Simulation summary

crystal	space group	case	theory	ionization energy [eV]	experiment
hexagonal aluminium arsenide	P63mc	(11-20) surface plane	r2SCAN+rVV10	5.70	AlAs (F-43m): ionisation energy 6 eV